HSE06 hybrid DFT run on Ca3Be4Zn2As6 (C2/m) finished: calculated band gap = 1.22 eV